| Crystal | Case | Method | Remark | Lowest-energy removal cost among the sites examined, any ligands taken off the surface [eV] |
|---|---|---|---|---|
| 4H-polytype SiC(000-1) with a single H on each top C atom, after it has adsorbed 6.1 H per nm² | removal of one surface atom as CH4(g), 0.98 nm² surface cell | HSE06//r2SCAN+rVV10 | not checked against measurements; a rebuilt layer, which a real surface needn't reach; an upper bound; on the hexagonally stacked one of this polytype's two terraces | 3.53 |
| clean C(100)-(2×1) surface of diamond, with symmetric dimers, after uptake of 2.0 Cl atoms/nm² | removal of one surface atom as CCl2(g), 1.01 nm² surface cell | RPBE//r2SCAN+rVV10 | not checked against measurements; an upper bound; its electronic state is in doubt; r2SCAN+rVV10's magnetism here may be an artefact | 7.83 |
| initially bare Ag(111), after adsorbing 20.8 O per nm² | removal of one surface atom as AgO(g), 0.86 nm² cell | rev-vdW-DF2//r2SCAN+rVV10 | not checked against measurements; a rebuilt layer, which a real surface needn't reach; an upper bound; the slab may be too thin | 3.65 |
| initially bare anatase TiO2(001), after adsorbing 7.0 HCl per nm² | removal of one surface atom as TiCl4(g), 1.28 nm² cell | RPBE//r2SCAN+rVV10 | not checked against measurements; a rebuilt layer, which a real surface needn't reach; an upper bound; the starting surface has a lower form | 0.61 |
| initially bare cubic TaN(100) with 10.4 N per nm² removed and 2 O put in place of each | removal of one surface atom as TaO2(g), 0.77 nm² surface cell | rev-vdW-DF2//r2SCAN+rVV10 | not checked against measurements; a rebuilt layer, which a real surface needn't reach; an upper bound; r2SCAN+rVV10's magnetism here may be an artefact; the slab may be too thin; the starting surface has a lower form | 6.45 |
| monolayer H-terminated Ge(111) (one H per top Ge atom) after uptake of a further 4.8 H atoms per nm² | removal of one surface atom as GeH4(g), 1.25 nm² surface cell | RPBE//r2SCAN+rVV10 | not checked against measurements; a rebuilt layer, which a real surface needn't reach; an upper bound | 0.72 |
| InP(110) slab, initially bare, with I surface coverage of 2.7 atoms per square nanometre | removal of one surface atom as InI(g), 1.47 nm² surface cell | rev-vdW-DF2//r2SCAN+rVV10 | not checked against measurements; a rebuilt layer, which a real surface needn't reach; an upper bound | 2.15 |
| initially clean Ir(100) after adsorption of 3.4 Br atoms per nm² | removal of one surface atom as Ir(g), 1.18 nm² surface cell | rev-vdW-DF2//r2SCAN+rVV10 | not checked against measurements; an upper bound | 7.90 |
| ZrN(100) slab, initially bare, with Cl surface coverage of 19.1 atoms per square nanometre | removal of one surface atom as ZrCl4(g), 0.84 nm² surface cell | r2SCAN+rVV10 | not checked against measurements; a rebuilt layer, which a real surface needn't reach; an upper bound; its electronic state is in doubt; the slab may be too thin | 8.31 |
| GaAs(110) slab, initially bare, with Br surface coverage of 5.9 atoms per square nanometre | removal of one surface atom as AsBr3(g), 1.35 nm² surface cell | RPBE//r2SCAN+rVV10 | not checked against measurements; a rebuilt layer, which a real surface needn't reach; an upper bound | 2.29 |
| initially clean Pd(111) after adsorption of 7.6 F atoms per nm² | removal of one surface atom as Pd(g), 0.79 nm² surface cell | r2SCAN+rVV10 | not checked against measurements; a rebuilt layer, which a real surface needn't reach; an upper bound; its electronic state is in doubt; r2SCAN+rVV10's magnetism here may be an artefact | 4.92 |
| TiN(100) slab, initially bare, with I surface coverage of 11.2 atoms per square nanometre | removal of one surface atom as TiI4(g), 0.71 nm² surface cell | r2SCAN+rVV10 | not checked against measurements; a rebuilt layer, which a real surface needn't reach; an upper bound | -0.02 |
| Si(100) slab with S surface coverage of 1.7 atoms per square nanometre, built from the bare p(2×2) surface with buckled dimers | removal of one surface atom as Si(g), 1.18 nm² surface cell | HSE06//r2SCAN+rVV10 | not checked against measurements; an upper bound | 5.18 |
| AlN(0001), with three F for every four top Al atoms, after replacing 2.0 N per nm² by 3 F each | removal of one surface atom as AlF3(g), 1.00 nm² cell | RPBE//r2SCAN+rVV10 | not checked against measurements; a rebuilt layer, which a real surface needn't reach; an upper bound; the polar slab has an unscreened field | 2.35 |
| GaN(10-10), with one OH on each top Ga and one H on each top N, after replacing 6.1 OH per nm² by F | removal of one surface atom as GaF3(g), 0.99 nm² cell | HSE06//r2SCAN+rVV10 | not checked against measurements; an upper bound | 6.50 |
| In<sub>0.5</sub>Ga<sub>0.5</sub>As(110) slab, initially bare, with Cl surface coverage of 1.4 atoms per square nanometre | removal of one surface atom as In(g), 1.46 nm² surface cell | HSE06//r2SCAN+rVV10 | not checked against measurements; a rebuilt layer, which a real surface needn't reach; an upper bound; the alloy is an ordered stand-in | 4.36 |